Computed values

| crystal | symmetry | method | bulk modulus [GPa] |
|---|---|---|---|
| trigonal Hf2ZrSSe5 | P3m1, #156 | MACE-MPA-0+D3(BJ) (machine-learned potential) | 32 |